wurtzite AlN, substitutional antimony impurity at the nitrogen site, charge +3, spin 3/2, about C3v symmetry, nucleus: N with 4 Al at 1.83 to 1.92 Å, 3.17 Å from the atom with the most spin, mean of 6 alike
functional: PBEsol on HSE06 geometries
remark: the ground state is unsure
¹⁴N isotropic hyperfine coupling constant: 2.67 MHz
dipolar hyperfine coupling T of ¹⁴N (A∥ = A_iso + 2T): 1.53 MHz
net spin within the atom's Voronoi cell: 0.088 electrons